Simulation summary

At the HSE06-D3(BJ)//r²SCAN+rVV10 level, the reaction O-[C8H11O2Si]* + Ru(EtCp)2 → O-Ru(EtCp)* + [C8H11O2Si]EtCp (Ru(EtCp)2 = bis(ethylcyclopentadienyl)ruthenium) at a full inhibitor layer of trimethoxy(phenyl)silane (bound by SiPh(OMe)3 + H* → SiC8H11O2* + CH4O; 2.1 per nm²), less one molecule per cell, on a-SiO₂ slab with 4.1 surface OH per nm² (simulation cell cross-section 1.45 nm²) (remark: not checked against measurements; a higher saddle may lie on the way; from a constrained structure, not a true saddle; one patch of a glass that a learned potential made; the reference layer relaxed to a lower form; the slab has a lower form) shows a transition-state energy (relative to the separated reactants) of 4.01 eV and an activation barrier (from the adsorbed state) of 5.06 eV.